First-principles data

| Formula | Theory | Energy relative to the initial configuration [eV] |
|---|---|---|
| Si: the Si(001) surface with 1 Cl, 1 P and 4 H added, structure af28bd | PBEsol | -4.57 |
| HfO2: monoclinic HfO2 with 4 O added, structure a5d235 | PBEsol | -0.43 |